DFT results

formula, case, method, remark, theoretical gap of the thin slab with its surface states (at the transition state) [eV]
low-cristobalite SiO₂(101) carrying 4.9 single silanol (≡Si–OH) sites per nm², "etch step (*NH)SiF3 + HF(g) → *NH2 + SiF4(g) (HF breaking the last Si-N back bond), supercell cross-section 1.63 nm²", HSE06-D3(BJ)//r²SCAN+rVV10, the reference surface relaxed to a lower form; the saddle covers only part of the step, 7.52